DFT results

Compound & Space group & Case & Functional & Remark & Result \\
\hline
A15 Nb3Os & - & r2SCAN structure & DFT-HSE06 & - & product ρλ of resistivity and mean free path (constant mean free path) 10.9 ×10⁻¹⁶ Ω m² \\
Os2Al3 & I4/mmm, no. 139 & - & DFT-r2SCAN & not checked against measurements & product ρλ of resistivity and mean free path (constant mean free path, along a) 12.2 ×10⁻¹⁶ Ω m²; product ρλ of resistivity and mean free path (constant mean free path, along c) 40.4 ×10⁻¹⁶ Ω m²; product ρλ of resistivity and mean free path (constant mean free path, averaged over directions) 16.0 ×10⁻¹⁶ Ω m² \\
YRh3Si2 & P6/mmm, no. 191 & r2SCAN structure & DFT-HSE06 & - & product ρλ of resistivity and mean free path (constant mean free path, along a) 42.6 ×10⁻¹⁶ Ω m²; product ρλ of resistivity and mean free path (constant mean free path, along c) 7.33 ×10⁻¹⁶ Ω m²; product ρλ of resistivity and mean free path (constant mean free path, from the conductivity's mean over directions) 16.4 ×10⁻¹⁶ Ω m² \\
La3Pt3Bi4 & I-43d, no. 220 & r2SCAN structure & DFT-r2SCAN & without dispersion, so weakly bound layers or chains may lie too far apart & product ρλ of resistivity and mean free path (constant mean free path) 39.0 ×10⁻¹⁶ Ω m² \\
CsCl-type LiAg & - & - & DFT-PBEsol & not checked against measurements & product ρλ of resistivity and mean free path (constant mean free path) 9.33 ×10⁻¹⁶ Ω m² \\
CaNi2Ge2 & I4/mmm, no. 139 & - & r2SCAN + SOC & not checked against measurements & product ρλ of resistivity and mean free path (constant mean free path, along a) 9.08 ×10⁻¹⁶ Ω m²; product ρλ of resistivity and mean free path (constant mean free path, along c) 11.8 ×10⁻¹⁶ Ω m²; product ρλ of resistivity and mean free path (constant mean free path, averaged over directions) 9.84 ×10⁻¹⁶ Ω m² \\
cubic Laves phase Al2La & - & r2SCAN structure & DFT-HSE06 & - & product ρλ of resistivity and mean free path (constant mean free path) 16.0 ×10⁻¹⁶ Ω m² \\
YCBr & C2/m & r2SCAN structure, axes b < a < c & DFT-r2SCAN & without dispersion, so weakly bound layers or chains may lie too far apart & product ρλ of resistivity and mean free path (constant mean free path, from the conductivity's mean over directions) 26.8 ×10⁻¹⁶ Ω m² \\
osmium monosilicide (OsSi) & Pm-3m, no. 221 & - & TASK & not checked against measurements & product ρλ of resistivity and mean free path (constant mean free path) 18.3 ×10⁻¹⁶ Ω m² \\
NiAsSe & P213, no. 198 & r2SCAN structure & DFT-r2SCAN & - & product ρλ of resistivity and mean free path (constant mean free path) 16.3 ×10⁻¹⁶ Ω m² \\
L10 CuAu & P4/mmm, no. 123 & - & LAK & not checked against measurements; the lattice has imaginary phonons at 295 K in one or more functionals & product ρλ of resistivity and mean free path (constant mean free path, along a) 7.40 ×10⁻¹⁶ Ω m²; product ρλ of resistivity and mean free path (constant mean free path, along c) 8.95 ×10⁻¹⁶ Ω m²; product ρλ of resistivity and mean free path (constant mean free path, averaged over directions) 7.86 ×10⁻¹⁶ Ω m² \\
hexagonal rhodium monoboride & - & r2SCAN structure & LAK & - & product ρλ of resistivity and mean free path (constant mean free path, along a) 23.2 ×10⁻¹⁶ Ω m²; product ρλ of resistivity and mean free path (constant mean free path, along c) 13.4 ×10⁻¹⁶ Ω m²; product ρλ of resistivity and mean free path (constant mean free path, from the conductivity's mean over directions) 18.7 ×10⁻¹⁶ Ω m² \\
CsCl-type PdBe & - & - & DFT-PBEsol & not checked against measurements; the lattice has imaginary phonons at 295 K in one or more functionals & product ρλ of resistivity and mean free path (constant mean free path) 8.06 ×10⁻¹⁶ Ω m² \\
Lu2AlSi2 & Immm, no. 71 & r2SCAN structure, axes a < b < c & r2SCAN + SOC & - & product ρλ of resistivity and mean free path (constant mean free path, along a) 17.3 ×10⁻¹⁶ Ω m²; product ρλ of resistivity and mean free path (constant mean free path, along b) 9.70 ×10⁻¹⁶ Ω m²; product ρλ of resistivity and mean free path (constant mean free path, along c) 25.8 ×10⁻¹⁶ Ω m²; product ρλ of resistivity and mean free path (constant mean free path, from the conductivity's mean over directions) 15.0 ×10⁻¹⁶ Ω m² \\
YCu2Si2 & I4/mmm & - & r2SCAN + SOC & not checked against measurements & product ρλ of resistivity and mean free path (constant mean free path, along a) 17.1 ×10⁻¹⁶ Ω m²; product ρλ of resistivity and mean free path (constant mean free path, along c) 14.2 ×10⁻¹⁶ Ω m²; product ρλ of resistivity and mean free path (constant mean free path, averaged over directions) 16.0 ×10⁻¹⁶ Ω m² \\
Nb3Si2 & P4/mbm, no. 127 & r2SCAN structure & LAK & - & product ρλ of resistivity and mean free path (constant mean free path, along a) 11.3 ×10⁻¹⁶ Ω m²; product ρλ of resistivity and mean free path (constant mean free path, along c) 19.2 ×10⁻¹⁶ Ω m²; product ρλ of resistivity and mean free path (constant mean free path, from the conductivity's mean over directions) 13.1 ×10⁻¹⁶ Ω m² \\
Sr3Sn5 & Cmcm, no. 63 & r2SCAN structure, axes b < a < c & LAK & - & product ρλ of resistivity and mean free path (constant mean free path, along a) 47.1 ×10⁻¹⁶ Ω m²; product ρλ of resistivity and mean free path (constant mean free path, along b) 28.4 ×10⁻¹⁶ Ω m²; product ρλ of resistivity and mean free path (constant mean free path, along c) 27.6 ×10⁻¹⁶ Ω m²; product ρλ of resistivity and mean free path (constant mean free path, from the conductivity's mean over directions) 32.4 ×10⁻¹⁶ Ω m² \\
rubidium hexabromoantimonate(IV) (Rb2SbBr6) & Fm-3m, no. 225 & r2SCAN structure & DFT-HSE06 & without dispersion, so weakly bound layers or chains may lie too far apart & product ρλ of resistivity and mean free path (constant mean free path) 64.8 ×10⁻¹⁶ Ω m² \\
antiperovskite La3InN & Pm-3m, no. 221 & r2SCAN structure & DFT-PBEsol & without dispersion, so weakly bound layers or chains may lie too far apart & product ρλ of resistivity and mean free path (constant mean free path) 21.1 ×10⁻¹⁶ Ω m² \\
Ca2InN & Cmcm, no. 63 & r2SCAN structure, axes a < c < b & r2SCAN + SOC & - & product ρλ of resistivity and mean free path (constant mean free path, along a) 17.7 ×10⁻¹⁶ Ω m²; product ρλ of resistivity and mean free path (constant mean free path, along b) 519 ×10⁻¹⁶ Ω m²; product ρλ of resistivity and mean free path (constant mean free path, along c) 37.1 ×10⁻¹⁶ Ω m²; product ρλ of resistivity and mean free path (constant mean free path, from the conductivity's mean over directions) 35.2 ×10⁻¹⁶ Ω m² \\
hexagonal Ni3Sn & - & - & DFT-r2SCAN & not checked against measurements & product ρλ of resistivity and mean free path (constant mean free path, along a) 19.5 ×10⁻¹⁶ Ω m²; product ρλ of resistivity and mean free path (constant mean free path, along c) 7.46 ×10⁻¹⁶ Ω m²; product ρλ of resistivity and mean free path (constant mean free path, averaged over directions) 12.7 ×10⁻¹⁶ Ω m² \\
Zr3Cu4Si6 & I4/mmm, no. 139 & r2SCAN structure & DFT-PBEsol & - & product ρλ of resistivity and mean free path (constant mean free path, along a) 18.9 ×10⁻¹⁶ Ω m²; product ρλ of resistivity and mean free path (constant mean free path, along c) 52.3 ×10⁻¹⁶ Ω m²; product ρλ of resistivity and mean free path (constant mean free path, from the conductivity's mean over directions) 24.1 ×10⁻¹⁶ Ω m² \\
Hf3Ni4Ge4 & Immm, no. 71 & r2SCAN structure, axes a < b < c & DFT-r2SCAN & - & product ρλ of resistivity and mean free path (constant mean free path, along a) 27.5 ×10⁻¹⁶ Ω m²; product ρλ of resistivity and mean free path (constant mean free path, along b) 38.6 ×10⁻¹⁶ Ω m²; product ρλ of resistivity and mean free path (constant mean free path, along c) 56.9 ×10⁻¹⁶ Ω m²; product ρλ of resistivity and mean free path (constant mean free path, from the conductivity's mean over directions) 37.6 ×10⁻¹⁶ Ω m² \\
LuNiP & P63/mmc & r2SCAN structure & DFT-HSE06 & - & product ρλ of resistivity and mean free path (constant mean free path, along a) 19.4 ×10⁻¹⁶ Ω m²; product ρλ of resistivity and mean free path (constant mean free path, along c) 16.9 ×10⁻¹⁶ Ω m²; product ρλ of resistivity and mean free path (constant mean free path, from the conductivity's mean over directions) 18.5 ×10⁻¹⁶ Ω m² \\